First-principles data

[optB88-vdW] In4SeS5 [Cm] (remark: doubtful: it includes the strain energy of another functional's geometry): energy of mixing ΔE_mix (reference states: In2S3 and In2Se3, both in space group Cm) = 3.086 meV per atom